Relaxed structures from a DFT study of Mn substituting for Al at the coincidence interface of RuAl(110) with N-terminated TiN(111)

They can include metastable forms and reference structures, such as a clean host or a free molecule. Learned potentials proposed many of the starting structures, and made any amorphous part.

A periodic cell (Al77MnN84Ru78Ti63, net moment 3.1 μB), relaxed in r2SCAN with the first 68 atoms held:
303
Lattice="-2.9827 8.4365 0 -17.8964 -4.2182 0 0.0428 -0.6317 20.9972" pbc="T T T"
Ti -6.276 -0.769 17.341
Ti -1.321 0.802 17.264
Ti -15.205 1.019 17.34
Ti -4.257 1.421 17.283
Ti -18.213 1.636 17.342
Ti -11.225 5.445 17.327
Ti -3.301 6.458 17.33
Ti -16.229 -4.036 17.393
Ti -11.24 -2.417 17.398
Ti -17.233 -1.185 17.447
Ti -9.238 -0.168 17.371
Ti -12.188 0.432 17.402
Ti -7.21 2.055 17.411
Ti -16.2 3.789 17.416
Ti -5.223 4.242 17.444
Ti -8.235 4.855 17.353
Ti -6.272 7.06 17.384
Ti -14.247 -1.791 17.511
Ti -10.185 2.658 17.452
Ti -13.209 3.204 17.458
Ti -2.273 3.633 17.485
N -17.883 -4.485 18.329
N -19.894 1.172 18.316
N -3.921 3.05 18.325
N -17.866 3.3 18.32
N -6.909 3.782 18.322
N -18.877 -1.853 18.401
N -2.942 0.342 18.428
N -14.887 2.618 18.404
N -9.933 4.431 18.433
N -4.916 5.973 18.383
N -15.898 -2.361 18.492
N -10.828 -0.698 18.526
N -16.986 0.495 18.493
N -5.899 0.877 18.505
N -8.864 1.602 18.53
N -11.845 2.06 18.506
N -12.892 4.904 18.521
N -12.853 -2.908 18.565
N -7.933 -1.406 18.616
N -13.88 -0.031 18.613
N -7.905 6.545 18.618
Ru -12.301 -0.96 19.931
Ru -15.267 -0.964 19.99
Ru -9.402 -0.799 20.03
Ru -6.415 -0.804 19.986
Al -1.974 1.276 20.005
Ru -18.279 -0.886 20.083
Ru -3.489 -0.833 20.1
Al -13.861 1.266 20.127
Ru -9.4 3.31 20.069
Ru -12.399 3.364 20.076
Al -10.833 5.459 20.068
Al -16.813 -3.007 20.161
Al -10.811 -3.02 20.215
Al -19.839 1.221 20.199
Al -16.813 1.253 20.227
Al -10.934 1.277 20.153
Al -7.927 1.266 20.227
Al -4.974 1.277 20.187
Ru -18.278 3.332 20.22
Ru -3.528 3.348 20.229
Ru -15.349 3.351 20.187
Ru -6.46 3.392 20.171
Al -7.901 5.463 20.235
Al -4.966 5.511 20.235
Ru -3.383 7.598 20.181
Al -13.825 -3.034 20.267
Ru -18.409 -2.36 1.168
Ru -15.41 -2.363 1.218
Ru -12.381 -2.338 1.228
Al -16.873 -0.257 1.247
Al -13.908 -0.262 1.245
Ru -15.363 1.832 1.181
Ru -12.411 1.831 1.157
Ru -9.445 1.833 1.208
Ru -18.37 1.862 1.207
Ru -6.457 1.863 1.219
Ru -3.454 1.892 1.181
Al -13.861 3.969 1.243
Al -10.917 3.964 1.205
Ru -12.383 6.111 1.184
Ru -9.459 6.095 1.155
Ru -6.477 6.092 1.247
Ru -3.477 6.079 1.213
Al -10.928 -0.247 1.262
Al -7.91 -0.241 1.276
Al -4.963 -0.232 1.272
Al -2.025 -0.242 1.26
Al -19.899 3.967 1.307
Al -16.863 3.969 1.318
Al -7.976 3.971 1.276
Al -4.987 3.984 1.348
Al -1.931 3.982 1.269
Al -16.911 -2.361 3.33
Al -13.896 -2.363 3.341
Al -10.894 -2.361 3.335
Ru -15.398 -0.256 3.34
Ru -12.409 -0.253 3.341
Al -19.866 1.866 3.346
Al -16.88 1.861 3.33
Al -13.897 1.853 3.317
Al -10.93 1.854 3.325
Al -7.931 1.86 3.341
Al -4.941 1.868 3.339
Al -1.984 1.866 3.331
Ru -15.37 3.966 3.346
Ru -12.4 3.962 3.318
Ru -9.445 3.966 3.33
Al -10.913 6.078 3.326
Al -7.964 6.078 3.332
Al -4.957 6.078 3.348
Ru -9.421 -0.251 3.357
Ru -18.375 -0.249 3.356
Ru -6.442 -0.245 3.352
Ru -3.472 -0.241 3.358
Ru -18.378 3.972 3.368
Ru -6.462 3.968 3.377
Ru -3.453 3.972 3.373
Ru -3.486 8.193 3.358
Ru -15.391 -2.372 5.439
Ru -12.389 -2.366 5.442
Ru -9.419 -2.365 5.443
Ru -15.393 1.854 5.444
Ru -12.422 1.859 5.428
Ru -9.413 1.862 5.422
Ru -9.433 6.075 5.447
Ru -6.452 6.08 5.443
Ru -18.398 -2.362 5.455
Al -16.892 -0.255 5.472
Al -13.902 -0.259 5.455
Al -10.917 -0.249 5.453
Al -7.909 -0.247 5.468
Al -4.961 -0.249 5.474
Al -1.994 -0.248 5.468
Ru -18.374 1.864 5.473
Ru -6.429 1.864 5.468
Ru -3.473 1.866 5.481
Al -19.876 3.969 5.458
Al -16.851 3.966 5.457
Al -13.89 3.964 5.467
Al -10.934 3.961 5.459
Al -7.945 3.97 5.458
Al -4.942 3.976 5.474
Al -1.975 3.972 5.484
Ru -3.461 6.084 5.467
Al -16.906 -2.372 7.479
Al -13.87 -2.362 7.495
Al -10.872 -2.365 7.541
Al -13.945 1.848 7.53
Al -10.891 1.847 7.452
Al -16.887 1.853 7.547
Al -7.901 1.858 7.522
Al -10.914 6.063 7.528
Al -7.966 6.071 7.522
Al -4.95 6.071 7.538
Ru -15.395 -0.263 7.592
Ru -9.4 -0.262 7.551
Ru -6.413 -0.266 7.646
Ru -3.484 -0.283 7.615
Ru -0.487 -0.286 7.601
Ru -18.403 -0.236 7.631
Ru -12.399 -0.249 7.585
Al -19.854 1.853 7.581
Al -4.956 1.862 7.593
Al -2.011 1.851 7.551
Ru -12.425 3.94 7.616
Ru -18.368 3.955 7.6
Ru -15.37 3.969 7.623
Ru -9.422 3.968 7.58
Ru -6.432 3.994 7.589
Ru -3.46 3.993 7.644
Ru -18.374 -2.399 9.596
Ru -15.452 -2.373 9.568
Ru -12.454 -2.388 9.619
Al -16.898 -0.301 9.565
Al -10.87 -0.304 9.56
Al -7.935 -0.262 9.559
Al -13.892 -0.232 9.6
Al -2.053 -0.224 9.599
Ru -9.375 1.809 9.623
Ru -12.314 1.856 9.566
Al -10.865 3.923 9.61
Al -7.913 3.929 9.567
Al -4.904 3.911 9.636
Mn -19.875 3.995 9.595
Al -16.898 3.995 9.646
Ru -9.369 -2.401 9.695
Al -5 -0.258 9.731
Ru -3.427 1.837 9.718
Ru -15.444 1.876 9.706
Ru -6.431 1.887 9.723
Al -1.97 3.938 9.688
Ru -18.391 1.918 9.831
Al -13.864 3.933 9.785
Ru -9.426 6.005 9.809
Ru -6.443 5.991 9.767
Ru -3.57 6.147 9.865
N -7.938 -1.34 11.178
N -0.033 -0.312 11.25
N -1.962 5.251 11.183
N -7.913 6.612 11.18
N -2.963 0.3 11.28
N -16.782 0.509 11.277
N -3.997 3.143 11.289
N -17.84 3.363 11.308
N -6.979 3.603 11.266
N -9.945 4.33 11.291
N -5.022 5.908 11.275
N -18.852 -1.617 11.365
N -10.931 -0.766 11.412
N -5.913 0.774 11.367
N -14.867 2.846 11.396
N -12.902 4.865 11.368
N -12.874 -2.961 11.471
N -15.877 -2.295 11.476
N -13.855 -0.182 11.483
N -8.935 1.425 11.475
N -11.923 2.157 11.471
Ti -13.575 1.58 12.302
Ti -2.637 2.002 12.34
Ti -16.518 2.179 12.338
Ti -5.657 2.547 12.346
Ti -19.497 2.782 12.294
Ti -14.53 -3.401 12.401
Ti -17.545 -2.81 12.366
Ti -9.572 -1.852 12.412
Ti -7.609 0.351 12.441
Ti -10.621 0.966 12.351
Ti -8.633 3.152 12.384
Ti -3.66 4.777 12.39
Ti -6.605 5.372 12.429
Ti -4.607 7.621 12.407
Ti -12.544 -1.247 12.467
Ti -15.534 -0.641 12.458
Ti -4.62 -0.237 12.47
Ti -18.543 -0.036 12.463
Ti -11.587 3.786 12.513
Ti -14.523 4.408 12.532
Ti -9.568 5.974 12.456
N -1.317 0.852 13.641
N -18.194 1.667 13.627
N -2.299 3.661 13.644
N -5.28 4.231 13.637
N -3.291 6.455 13.609
N -6.281 7.036 13.646
N -16.227 -4.008 13.664
N -11.22 -2.376 13.75
N -14.216 -1.799 13.742
N -17.205 -1.171 13.69
N -6.28 -0.795 13.686
N -9.251 -0.189 13.716
N -12.225 0.43 13.739
N -15.208 1.052 13.693
N -4.288 1.443 13.657
N -7.262 2.022 13.681
N -10.239 2.627 13.716
N -13.214 3.227 13.742
N -16.206 3.844 13.735
N -8.254 4.835 13.652
N -11.229 5.465 13.693
Ti -17.87 -4.54 14.819
Ti -2.972 0.263 14.843
Ti -15.891 -2.298 14.928
Ti -18.879 -1.709 14.867
Ti -7.907 -1.325 14.909
Ti -10.862 -0.722 14.93
Ti -13.877 -0.129 14.938
Ti -16.874 0.503 14.897
Ti -5.949 0.879 14.889
Ti -19.868 1.122 14.857
Ti -8.915 1.498 14.927
Ti -11.904 2.095 14.938
Ti -14.865 2.699 14.927
Ti -3.941 3.113 14.855
Ti -17.862 3.298 14.861
Ti -6.931 3.709 14.87
Ti -9.897 4.328 14.908
Ti -4.982 5.93 14.869
Ti -7.942 6.53 14.89
Ti -12.896 -2.9 14.98
Ti -12.877 4.944 14.954
N -1.644 -0.851 16.048
N -14.536 -3.431 16.126
N -17.538 -2.848 16.062
N -4.617 -0.258 16.104
N -18.539 -0.058 16.099
N -7.592 0.371 16.146
N -13.548 1.549 16.148
N -2.632 1.98 16.052
N -16.544 2.167 16.105
N -5.606 2.58 16.08
N -19.531 2.796 16.051
N -8.582 3.184 16.116
N -11.559 3.764 16.14
N -3.622 4.779 16.058
N -6.595 5.396 16.081
N -9.567 6.001 16.112
N -9.568 -1.829 16.155
N -12.557 -1.247 16.189
N -15.549 -0.672 16.166
N -10.565 0.977 16.16
N -14.531 4.364 16.156

A periodic cell (Al77MnN84Ru78Ti63, net moment 2.4 μB), relaxed in r2SCAN with the first 68 atoms held:
303
Lattice="-2.9827 8.4365 0 -17.8964 -4.2182 0 0.0428 -0.6317 20.9972" pbc="T T T"
Ti -6.276 -0.769 17.341
Ti -1.321 0.802 17.264
Ti -15.205 1.019 17.34
Ti -4.257 1.421 17.283
Ti -18.213 1.636 17.342
Ti -11.225 5.445 17.327
Ti -3.301 6.458 17.33
Ti -16.229 -4.036 17.393
Ti -11.24 -2.417 17.398
Ti -17.233 -1.185 17.447
Ti -9.238 -0.168 17.371
Ti -12.188 0.432 17.402
Ti -7.21 2.055 17.411
Ti -16.2 3.789 17.416
Ti -5.223 4.242 17.444
Ti -8.235 4.855 17.353
Ti -6.272 7.06 17.384
Ti -14.247 -1.791 17.511
Ti -10.185 2.658 17.452
Ti -13.209 3.204 17.458
Ti -2.273 3.633 17.485
N -17.883 -4.485 18.329
N -19.894 1.172 18.316
N -3.921 3.05 18.325
N -17.866 3.3 18.32
N -6.909 3.782 18.322
N -18.877 -1.853 18.401
N -2.942 0.342 18.428
N -14.887 2.618 18.404
N -9.933 4.431 18.433
N -4.916 5.973 18.383
N -15.898 -2.361 18.492
N -10.828 -0.698 18.526
N -16.986 0.495 18.493
N -5.899 0.877 18.505
N -8.864 1.602 18.53
N -11.845 2.06 18.506
N -12.892 4.904 18.521
N -12.853 -2.908 18.565
N -7.933 -1.406 18.616
N -13.88 -0.031 18.613
N -7.905 6.545 18.618
Ru -12.301 -0.96 19.931
Ru -15.267 -0.964 19.99
Ru -9.402 -0.799 20.03
Ru -6.415 -0.804 19.986
Al -1.974 1.276 20.005
Ru -18.279 -0.886 20.083
Ru -3.489 -0.833 20.1
Al -13.861 1.266 20.127
Ru -9.4 3.31 20.069
Ru -12.399 3.364 20.076
Al -10.833 5.459 20.068
Al -16.813 -3.007 20.161
Al -10.811 -3.02 20.215
Al -19.839 1.221 20.199
Al -16.813 1.253 20.227
Al -10.934 1.277 20.153
Al -7.927 1.266 20.227
Al -4.974 1.277 20.187
Ru -18.278 3.332 20.22
Ru -3.528 3.348 20.229
Ru -15.349 3.351 20.187
Ru -6.46 3.392 20.171
Al -7.901 5.463 20.235
Al -4.966 5.511 20.235
Ru -3.383 7.598 20.181
Al -13.825 -3.034 20.267
Ru -18.411 -2.356 1.167
Ru -15.411 -2.359 1.219
Ru -12.382 -2.335 1.229
Al -16.874 -0.254 1.246
Al -13.909 -0.26 1.245
Ru -15.364 1.834 1.181
Ru -12.414 1.834 1.155
Ru -9.447 1.835 1.207
Ru -18.371 1.866 1.207
Ru -6.459 1.864 1.218
Ru -3.454 1.894 1.176
Al -13.864 3.973 1.246
Al -10.919 3.968 1.208
Ru -12.385 6.115 1.185
Ru -9.46 6.098 1.155
Ru -6.477 6.093 1.247
Ru -3.478 6.082 1.212
Al -10.929 -0.244 1.264
Al -7.913 -0.239 1.282
Al -4.965 -0.232 1.274
Al -2.025 -0.24 1.259
Al -19.901 3.97 1.307
Al -16.862 3.972 1.318
Al -7.977 3.973 1.278
Al -4.989 3.986 1.346
Al -1.933 3.985 1.266
Al -16.915 -2.356 3.327
Al -13.899 -2.358 3.341
Al -10.894 -2.355 3.337
Ru -15.401 -0.248 3.34
Ru -12.414 -0.249 3.342
Al -19.87 1.872 3.341
Al -16.881 1.867 3.327
Al -13.899 1.86 3.321
Al -10.944 1.858 3.313
Al -7.933 1.863 3.34
Al -4.934 1.872 3.324
Al -1.988 1.869 3.329
Ru -12.404 3.968 3.321
Ru -9.446 3.963 3.338
Al -10.915 6.08 3.327
Al -7.968 6.082 3.332
Al -4.962 6.081 3.345
Ru -18.377 -0.244 3.353
Ru -9.426 -0.241 3.364
Ru -6.443 -0.237 3.358
Ru -3.474 -0.238 3.358
Ru -18.38 3.979 3.369
Ru -15.375 3.972 3.352
Ru -6.464 3.964 3.381
Ru -3.454 3.975 3.369
Ru -3.487 8.198 3.357
Ru -15.397 -2.357 5.432
Ru -12.394 -2.361 5.442
Ru -9.423 -2.357 5.449
Ru -18.404 -2.35 5.448
Ru -15.399 1.865 5.447
Ru -12.417 1.865 5.431
Ru -9.405 1.864 5.433
Ru -6.452 6.081 5.445
Al -16.897 -0.246 5.474
Al -13.904 -0.249 5.46
Al -10.922 -0.245 5.454
Al -7.911 -0.245 5.47
Al -4.962 -0.249 5.471
Al -2.002 -0.239 5.465
Ru -18.377 1.869 5.461
Ru -6.438 1.868 5.479
Ru -3.487 1.872 5.478
Al -19.879 3.979 5.46
Al -16.864 3.976 5.473
Al -13.891 3.968 5.472
Al -10.935 3.968 5.459
Al -7.946 3.975 5.461
Al -4.945 3.982 5.471
Al -1.984 3.978 5.482
Ru -9.436 6.078 5.454
Ru -3.467 6.087 5.457
Al -16.915 -2.35 7.482
Al -10.882 -2.371 7.54
Al -13.874 -2.349 7.495
Ru -9.395 -0.248 7.55
Al -13.944 1.855 7.531
Al -10.884 1.853 7.458
Mn -7.917 1.864 7.525
Al -10.916 6.076 7.531
Al -7.962 6.068 7.519
Al -4.948 6.091 7.537
Ru -3.503 -0.276 7.615
Ru -0.517 -0.26 7.572
Ru -18.416 -0.213 7.619
Ru -15.404 -0.245 7.594
Ru -12.395 -0.243 7.589
Ru -6.423 -0.247 7.639
Al -19.869 1.881 7.555
Al -16.904 1.873 7.554
Al -4.96 1.872 7.593
Al -2.019 1.868 7.552
Ru -12.417 3.946 7.618
Ru -18.366 3.981 7.583
Ru -15.367 3.974 7.632
Ru -9.418 3.966 7.576
Ru -6.434 3.99 7.586
Ru -3.475 4.009 7.645
Al -19.909 4.025 9.531
Ru -18.388 -2.362 9.608
Ru -12.454 -2.387 9.621
Ru -15.457 -2.341 9.578
Al -16.922 -0.263 9.569
Al -10.87 -0.303 9.565
Al -7.936 -0.256 9.563
Al -13.894 -0.231 9.597
Al -2.048 -0.208 9.58
Ru -9.372 1.816 9.623
Ru -12.308 1.859 9.568
Al -10.864 3.93 9.61
Al -7.906 3.927 9.566
Al -16.92 3.999 9.639
Ru -9.374 -2.394 9.688
Al -5.002 -0.255 9.729
Ru -3.44 1.843 9.721
Ru -15.453 1.876 9.712
Ru -6.435 1.884 9.704
Al -4.906 3.931 9.65
Al -1.979 3.941 9.671
Ru -18.469 1.953 9.804
Al -13.864 3.932 9.786
Ru -9.419 6.005 9.799
Ru -6.439 6.002 9.761
Ru -3.54 6.17 9.865
N -7.938 -1.338 11.179
N -0.008 -0.322 11.23
N -1.963 5.239 11.183
N -7.91 6.618 11.176
N -2.954 0.302 11.273
N -16.756 0.491 11.305
N -4.002 3.145 11.291
N -17.841 3.348 11.305
N -6.98 3.6 11.27
N -9.95 4.337 11.293
N -5.016 5.9 11.267
N -18.854 -1.629 11.39
N -10.932 -0.767 11.416
N -5.913 0.783 11.359
N -14.863 2.84 11.396
N -12.899 4.865 11.364
N -12.875 -2.966 11.47
N -15.875 -2.315 11.476
N -13.847 -0.185 11.48
N -8.944 1.413 11.473
N -11.919 2.153 11.475
Ti -13.571 1.573 12.306
Ti -2.634 2.003 12.338
Ti -19.492 2.778 12.288
Ti -14.528 -3.414 12.405
Ti -17.54 -2.801 12.381
Ti -9.57 -1.852 12.409
Ti -7.611 0.351 12.44
Ti -10.622 0.961 12.365
Ti -16.507 2.173 12.35
Ti -5.661 2.547 12.354
Ti -8.637 3.152 12.376
Ti -3.654 4.773 12.394
Ti -6.603 5.372 12.424
Ti -4.604 7.624 12.396
Ti -12.542 -1.252 12.468
Ti -15.527 -0.648 12.455
Ti -4.618 -0.237 12.469
Ti -18.534 -0.032 12.456
Ti -11.587 3.787 12.511
Ti -14.521 4.404 12.53
Ti -9.567 5.976 12.452
N -1.316 0.844 13.639
N -18.194 1.663 13.63
N -2.297 3.659 13.647
N -5.28 4.232 13.638
N -8.253 4.834 13.648
N -3.289 6.455 13.606
N -6.277 7.036 13.64
N -16.224 -4.015 13.669
N -11.218 -2.379 13.75
N -14.211 -1.806 13.745
N -17.199 -1.177 13.691
N -6.278 -0.793 13.683
N -9.251 -0.191 13.719
N -12.225 0.427 13.742
N -15.202 1.046 13.697
N -4.287 1.443 13.656
N -7.265 2.022 13.68
N -10.238 2.627 13.716
N -13.212 3.227 13.743
N -16.203 3.837 13.735
N -11.229 5.465 13.692
Ti -17.867 -4.544 14.817
Ti -2.971 0.264 14.841
Ti -15.883 -2.305 14.934
Ti -18.88 -1.711 14.867
Ti -7.905 -1.323 14.907
Ti -10.862 -0.725 14.931
Ti -13.874 -0.131 14.937
Ti -16.871 0.494 14.898
Ti -5.948 0.878 14.889
Ti -19.866 1.119 14.859
Ti -8.913 1.498 14.928
Ti -11.903 2.096 14.94
Ti -14.861 2.698 14.928
Ti -3.943 3.111 14.858
Ti -17.858 3.293 14.864
Ti -6.931 3.711 14.868
Ti -9.896 4.327 14.907
Ti -4.983 5.93 14.865
Ti -7.939 6.531 14.888
Ti -12.893 -2.907 14.98
Ti -12.876 4.944 14.955
N -1.643 -0.852 16.046
N -14.535 -3.434 16.128
N -17.537 -2.85 16.061
N -4.617 -0.258 16.103
N -18.538 -0.059 16.099
N -7.591 0.371 16.145
N -13.548 1.546 16.149
N -2.632 1.98 16.053
N -16.542 2.164 16.105
N -5.606 2.58 16.08
N -19.53 2.794 16.052
N -8.582 3.185 16.116
N -11.557 3.764 16.139
N -3.621 4.779 16.056
N -6.595 5.396 16.079
N -9.566 6.001 16.11
N -9.566 -1.83 16.155
N -12.555 -1.249 16.19
N -15.547 -0.675 16.166
N -10.564 0.976 16.159
N -14.529 4.361 16.157

A slab (Al77MnN84Ru78Ti63, net moment 0.5 μB), relaxed in r2SCAN with the first 68 atoms held:
303
Lattice="-2.9827 8.4365 0 -17.8964 -4.2182 0 0 0 32.23" pbc="T T F"
Ti -1.321 0.802 12.336
Ti -6.276 -0.769 12.412
Ti -9.238 -0.168 12.442
Ti -15.205 1.019 12.412
Ti -4.257 1.421 12.355
Ti -18.213 1.636 12.414
Ti -8.235 4.855 12.425
Ti -11.225 5.445 12.398
Ti -3.301 6.458 12.401
Ti -11.24 -2.417 12.469
Ti -17.233 -1.185 12.519
Ti -12.188 0.432 12.473
Ti -7.21 2.055 12.483
Ti -10.185 2.658 12.524
Ti -13.209 3.204 12.53
Ti -16.2 3.789 12.487
Ti -5.223 4.242 12.515
Ti -19.212 4.401 12.464
Ti -6.272 7.06 12.455
Ti -14.247 -1.791 12.582
Ti -2.273 3.633 12.556
N -3.921 3.05 13.396
N -17.866 3.3 13.392
N -6.909 3.782 13.394
N -1.998 5.39 13.387
N -2.969 8.17 13.4
N -2.942 0.342 13.499
N -0.981 2.365 13.473
N -14.887 2.618 13.476
N -9.933 4.431 13.505
N -4.916 5.973 13.455
N -12.853 -2.908 13.636
N -15.898 -2.361 13.563
N -10.828 -0.698 13.597
N -16.986 0.495 13.564
N -5.899 0.877 13.577
N -8.864 1.602 13.601
N -11.845 2.06 13.577
N -12.892 4.904 13.593
N -7.933 -1.406 13.687
N -13.88 -0.031 13.684
N -7.905 6.545 13.69
Ru -12.301 -0.96 15.003
Ru -15.267 -0.964 15.062
Ru -9.402 -0.799 15.101
Ru -6.415 -0.804 15.058
Al -1.974 1.276 15.077
Ru -9.4 3.31 15.141
Ru -12.399 3.364 15.148
Al -10.833 5.459 15.139
Al -16.813 -3.007 15.232
Ru -18.279 -0.886 15.155
Al -13.861 1.266 15.199
Al -10.934 1.277 15.225
Ru -6.46 3.392 15.242
Ru -6.472 7.604 15.171
Al -13.825 -3.034 15.338
Al -16.813 1.253 15.299
Al -7.927 1.266 15.298
Al -4.974 1.277 15.258
Ru -18.278 3.332 15.291
Ru -3.528 3.348 15.3
Ru -15.349 3.351 15.258
Al -13.794 5.417 15.286
Al -1.943 5.439 15.27
Al -7.901 5.463 15.307
Al -4.966 5.511 15.307
Ru -3.383 7.598 15.253
N -15.862 -2.291 6.54
N -7.932 -1.292 6.541
N -2.956 0.321 6.501
N -16.857 0.519 6.537
N -5.948 0.921 6.521
N -8.925 1.518 6.55
N -0.954 2.533 6.512
N -3.948 3.134 6.51
N -17.85 3.335 6.534
N -6.937 3.728 6.523
N -9.92 4.326 6.541
N -1.95 5.341 6.513
N -4.942 5.941 6.506
N -7.933 6.54 6.518
N -2.943 8.158 6.506
N -12.888 -2.898 6.559
N -10.907 -0.689 6.56
N -13.879 -0.087 6.559
N -11.898 2.117 6.564
N -14.872 2.725 6.558
N -12.898 4.931 6.558
Ti -2.617 2.022 7.248
Ti -4.607 7.643 7.237
Ti -14.542 -3.407 7.305
Ti -17.524 -2.799 7.264
Ti -9.581 -1.805 7.302
Ti -12.555 -1.201 7.317
Ti -15.535 -0.594 7.299
Ti -4.616 -0.192 7.252
Ti -18.522 0.012 7.269
Ti -7.596 0.407 7.294
Ti -10.57 1.007 7.322
Ti -13.548 1.609 7.317
Ti -16.531 2.217 7.289
Ti -5.604 2.622 7.269
Ti -19.515 2.822 7.255
Ti -8.588 3.219 7.294
Ti -11.57 3.818 7.309
Ti -14.55 4.423 7.317
Ti -3.614 4.832 7.263
Ti -6.6 5.428 7.265
Ti -9.584 6.028 7.278
N -17.191 -1.181 8.83
N -6.275 -0.77 8.814
N -9.256 -0.168 8.844
N -1.297 0.831 8.792
N -4.285 1.433 8.798
N -18.181 1.627 8.824
N -7.264 2.037 8.829
N -2.278 3.647 8.799
N -16.194 3.843 8.845
N -5.276 4.248 8.796
N -19.182 4.446 8.815
N -8.261 4.843 8.814
N -11.241 5.444 8.837
N -3.276 6.45 8.797
N -6.273 7.054 8.796
N -11.236 -2.387 8.858
N -14.208 -1.79 8.858
N -12.23 0.42 8.861
N -15.201 1.017 8.852
N -10.243 2.634 8.852
N -13.215 3.235 8.858
Ti -2.968 0.286 9.873
Ti -16.839 0.49 9.937
Ti -5.959 0.901 9.931
Ti -0.97 2.509 9.912
Ti -3.957 3.105 9.932
Ti -17.835 3.295 9.937
Ti -9.91 4.327 9.944
Ti -1.953 5.313 9.923
Ti -4.971 5.923 9.925
Ti -7.962 6.53 9.937
Ti -2.923 8.119 9.873
Ti -12.879 -2.907 9.996
Ti -15.857 -2.312 9.977
Ti -7.938 -1.312 9.962
Ti -10.869 -0.714 9.985
Ti -13.839 -0.125 9.979
Ti -8.911 1.514 9.996
Ti -11.892 2.108 9.993
Ti -14.867 2.703 9.97
Ti -6.926 3.719 9.95
Ti -12.897 4.932 9.97
N -17.523 -2.856 11.131
N -2.616 1.968 11.119
N -19.529 2.787 11.119
N -3.614 4.775 11.133
N -6.596 5.405 11.148
N -4.628 7.589 11.108
N -9.574 -1.838 11.206
N -12.56 -1.253 11.249
N -15.541 -0.675 11.231
N -4.615 -0.252 11.157
N -18.524 -0.066 11.171
N -7.584 0.371 11.21
N -10.566 0.978 11.226
N -13.549 1.544 11.211
N -16.536 2.159 11.172
N -5.601 2.583 11.156
N -8.591 3.196 11.189
N -11.568 3.767 11.205
N -14.531 4.357 11.218
N -17.511 4.994 11.196
N -9.571 6.003 11.165
Ru -12.37 1.204 17.229
Ru -0.471 1.227 17.234
Ru -3.415 1.258 17.249
Ru -9.419 5.466 17.226
Ru -15.366 -2.992 17.286
Al -16.83 -0.888 17.311
Al -13.863 -0.891 17.31
Al -10.889 -0.875 17.332
Al -7.874 -0.868 17.349
Al -4.926 -0.863 17.341
Ru -18.329 1.23 17.276
Ru -15.32 1.201 17.251
Ru -9.407 1.204 17.28
Ru -6.418 1.23 17.292
Al -13.821 3.342 17.315
Al -10.876 3.335 17.278
Al -7.937 3.338 17.346
Al -1.893 3.349 17.334
Ru -3.436 5.449 17.285
Ru -15.324 5.471 17.298
Ru -12.341 5.484 17.253
Ru -6.436 5.46 17.315
Al -4.967 7.563 17.326
Al -19.857 3.337 17.374
Al -16.819 3.34 17.385
Al -4.946 3.352 17.417
Al -16.866 -2.988 19.391
Al -13.861 -2.989 19.412
Ru -18.332 -0.877 19.415
Ru -15.354 -0.879 19.404
Ru -12.374 -0.876 19.416
Ru -9.39 -0.881 19.433
Ru -6.406 -0.877 19.429
Al -16.835 1.236 19.394
Al -13.85 1.234 19.394
Al -10.888 1.229 19.402
Al -7.913 1.232 19.419
Al -4.909 1.239 19.404
Al -1.935 1.235 19.388
Ru -18.34 3.347 19.435
Ru -15.335 3.343 19.418
Ru -12.36 3.344 19.391
Ru -9.407 3.344 19.409
Ru -6.43 3.335 19.448
Ru -3.414 3.341 19.437
Al -4.924 5.447 19.418
Al -13.845 5.45 19.404
Al -10.877 5.453 19.402
Al -7.922 5.45 19.398
Al -1.934 5.455 19.41
Ru -6.414 7.565 19.427
Ru -3.443 7.565 19.426
Ru -15.359 -2.987 21.524
Al -16.843 -0.876 21.521
Al -13.866 -0.879 21.521
Al -10.881 -0.875 21.528
Al -7.899 -0.876 21.536
Al -4.92 -0.874 21.536
Ru -18.332 1.234 21.523
Ru -15.352 1.233 21.518
Ru -12.376 1.233 21.527
Ru -9.396 1.231 21.54
Ru -6.406 1.23 21.536
Ru -3.422 1.237 21.526
Ru -0.445 1.234 21.524
Al -19.836 3.34 21.523
Al -16.837 3.343 21.518
Al -13.849 3.342 21.515
Al -10.888 3.343 21.523
Al -7.92 3.34 21.533
Al -4.919 3.343 21.528
Al -1.927 3.345 21.529
Ru -15.343 5.452 21.527
Ru -12.359 5.452 21.538
Ru -9.405 5.453 21.541
Ru -6.424 5.45 21.53
Ru -3.429 5.451 21.531
Al -4.924 7.56 21.533
Al -16.85 -2.988 23.628
Al -13.864 -2.986 23.624
Ru -18.336 -0.876 23.62
Ru -15.358 -0.884 23.618
Ru -12.371 -0.877 23.618
Ru -9.384 -0.88 23.634
Ru -6.413 -0.883 23.638
Al -16.842 1.232 23.625
Al -13.877 1.219 23.627
Al -10.899 1.243 23.626
Al -7.89 1.223 23.627
Al -4.904 1.247 23.633
Al -1.934 1.235 23.632
Ru -18.335 3.342 23.616
Ru -15.346 3.341 23.613
Ru -9.405 3.348 23.633
Ru -6.415 3.341 23.622
Ru -3.422 3.35 23.623
Ru -12.37 3.352 23.629
Al -7.902 5.45 23.64
Al -13.863 5.454 23.635
Al -4.921 5.453 23.631
Al -1.929 5.454 23.626
Ru -6.414 7.564 23.625
Ru -3.426 7.56 23.622
Mn -10.883 5.452 23.658
Ru -15.359 -2.984 25.721
Al -16.846 -0.873 25.706
Al -13.867 -0.869 25.704
Al -10.897 -0.876 25.707
Al -7.903 -0.891 25.726
Al -4.903 -0.882 25.718
Ru -18.334 1.236 25.721
Ru -15.358 1.238 25.725
Ru -12.374 1.248 25.716
Ru -9.394 1.232 25.704
Ru -6.409 1.218 25.718
Ru -3.421 1.233 25.731
Ru -0.442 1.233 25.726
Al -19.828 3.341 25.704
Al -16.847 3.344 25.7
Al -13.878 3.348 25.71
Al -7.891 3.341 25.708
Al -4.917 3.336 25.707
Al -1.93 3.343 25.708
Al -10.885 3.358 25.723
Ru -9.388 5.45 25.727
Ru -6.4 5.445 25.729
Ru -3.422 5.449 25.723
Ru -15.368 5.454 25.721
Ru -12.381 5.453 25.727
Al -4.914 7.558 25.708
